First-principles data

Q: What does TPSS give for SrAg2Al3 (space group P6/mmm)?
A: The formation energy is -0.26 eV/atom.

Task: estimate the PBEsol result for ZrBaPI (space group R3m).
Answer: formation energy -1.18 eV/atom

Task: estimate the r²SCAN+D3(BJ) result for W₃NbSSe₇ (space group P3m1).
Answer: formation energy -0.73 eV/atom

Q: What does LDA give for Ni₂PdHfSi₄ (space group Pm) (remark: doubtful: it includes the strain energy of another functional's geometry)?
A: The formation energy is -0.54 eV/atom.

Measurements on TaN (phase not stated) find a formation enthalpy of -58.2 kcal/mol (298 K).
Task: estimate the TPSS result for WC-type TaN.
Answer: formation energy -1.20 eV/atom

Q: What does OFR2 give for CsRbLa2O4 (space group P-6m2)?
A: The formation energy is -2.72 eV/atom.

Task: estimate the rVV10 result for CS₂ (space group Pnma).
Answer: formation energy 0.13 eV/atom

Q: What does PET-OMAD-S (machine-learned potential) give for Cu₂InRh (space group Pmm2)?
A: The formation energy is -0.01 eV/atom.

Task: estimate the BEEF-vdW result for Cd₂Hg₅Te₇ (space group R3̄m) (remark: doubtful: it includes the strain energy of another functional's geometry).
Answer: formation energy 0.00 eV/atom

Q: What does PBEsol give for AlB₆N₇ (space group R3)?
A: The formation energy is -1.24 eV/atom.

Task: estimate the PET-OMat-S (machine-learned potential) result for IrCsS₂ (space group P6₃/mmc).
Answer: formation energy -0.64 eV/atom

Task: estimate the r²SCAN+D3(BJ) result for C7H5NO5 (space group P-1).
Answer: formation energy -0.45 eV/atom

Task: estimate the PBEsol result for Li₆W (space group Fm3̄m) (remark: doubtful: a missing or small moment may come from starting with too little spin, or none).
Answer: formation energy 0.80 eV/atom

Q: What does PBEsol give for CuCoRu₂W₄ (space group Amm2)?
A: The formation energy is 0.12 eV/atom.

Task: estimate the r2SCAN result for HgLiRbKF₆ (space group P4₂/mmc).
Answer: formation energy -2.37 eV/atom

Task: estimate the MS1 result for PdMnCo₂ (space group P4/nmm) (remark: doubtful: it includes the strain energy of another functional's geometry).
Answer: formation energy -0.11 eV/atom

Task: estimate the r²SCAN+SOC result for MoAgPt (space group Cmmm).
Answer: formation energy 0.11 eV/atom

Q: What does r2SCAN give for SnAl₂GeO₇ (space group Cm)?
A: The formation energy is -2.44 eV/atom.

Task: estimate the GAM result for AlInBAs₃ (space group P3m1) (P3m1 ordered phase, 50% dissimilar pairs) (remark: doubtful: it includes the strain energy of another functional's geometry).
Answer: formation energy 0.34 eV/atom

Q: What does HSE06 give for MoZrTi₂Te₈ (space group P2/m) (remark: doubtful: it includes the strain energy of another functional's geometry)?
A: The formation energy is -0.69 eV/atom.

Task: estimate the r2SCAN result for ScTlNa₂Cl₆ (space group P4/mmm).
Answer: formation energy -1.70 eV/atom

Q: What does PBEsol give for Hg2SeTe (space group I212121)?
A: The formation energy is -0.17 eV/atom.

Q: What does RPA@r²SCAN give for Sn3TeS3Se2 (space group P3m1)?
A: The formation energy is -0.43 eV/atom.

Q: What does PET-OMat-S (machine-learned potential) give for Ca3W2N6 (space group I4/mmm)?
A: The formation energy is -0.98 eV/atom.